DFT results

Crystal & Symmetry & Case & Method & Calculated energy band gap [eV] \\
\hline
Cs2InBiI6 & Fm-3m & -1.5% isotropic strain within the (111) plane & TPSSh & 0.90 \\
Cs$_{2}$MgH$_{4}$ & I4/mmm, no. 139 & - & r²SCAN0 & 5.01 \\
ScZn$_{3}$AlO$_{6}$ & R3m, no. 160 & under 4.5 GPa & M08-SO & 6.70 \\
LaAg$_{2}$SbO$_{2}$Se$_{2}$ & P4mm, no. 99 & - & PBE0 & 1.26 \\
ordered AlAs$_{0.75}$Sb$_{0.25}$ & R3m, no. 160 & -2% [0001] uniaxial strain & r2SCAN & 1.01 \\
C$_{2}$H$_{6}$Cd & P2$_{1}$/c, no. 14 & under 4 GPa & HSE06+D3(BJ) & 4.91 \\
Cu$_{2}$Al$_{3}$ & P$\bar{3}$m1, no. 164 & +0.8% [1$\bar{1}$00] uniaxial strain & HSE12 & 0.00 \\
BaCuPS$_{4}$ & I$\bar{4}$, no. 82 & - & HSE06 & 3.45 \\